Compound & Symmetry & Method & Result \\
\hline
LiTi2Ta2N5 & R-3m & r²SCAN & compression modulus 218 GPa \\
Ru$_{2}$TaO$_{6}$ & P4$_{2}$/mnm, tetragonal & r²SCAN & formation energy -1.85 eV per atom \\
tungsten semicarbide (W$_{2}$C) & P4/nmm, tetragonal & revTPSS & net magnetic moment μ 0.00 Bohr magnetons per atom \\
Li$_{7}$Ba$_{6}$Cu$_{3}$MgGe$_{4}$Si$_{2}$S$_{24}$ & P1, triclinic & HSE06 & theoretical smallest direct band-gap energy E$_{g}$,dir 3.27 eV \\